{"formula": "NaInF4", "sg": "P2/c", "xc": "DFT-HSE06", "computed band gap [eV]": 6.79}
{"formula": "Na3BiO4", "sg": "P2/c", "xc": "DFT-r2SCAN", "mass density [g/cm^3]": 5.48, "energy above the lowest-energy combination of other phases [meV per atom]": -74, "E_coh per atom [eV atom⁻¹]": 3.64}